Computed values

HSE06 run on Cu substituting for Ga near the a-Al2O3/a-InGa3Zn2O8 interface, interface 1, depth 0.4 Å into a-InGa3Zn2O8, 4 oxygen neighbors (remark: one site in one model; a metastable level; the glass itself may hold the carrier; includes a wider rearrangement of the stack; not converged with the cell's size; its depth differs with its charge) finished: transition level above valence band of amorphous InGa3Zn2O8 (+3/+2) = 0.56 eV, transition level below conduction band of amorphous InGa3Zn2O8 (+3/+2) = 2.30 eV, transition level above valence band of amorphous Al2O3 (+3/+2) = 0.31 eV, transition level below conduction band of amorphous Al2O3 (+3/+2) = 5.13 eV
r2SCAN with semicore states run on Ga-Zn-O in the amorphous phase (Ga:Zn at. ratio 1:1), O atom (bonded to 2 Ga and 1 Zn at 1.83 to 1.90 Å), melt-quench model no. 4, without defects (remark: such values missed their lab check; a learned potential made the glass) finished: quadrupole coupling C_Q of ¹⁷O = 5.07 MHz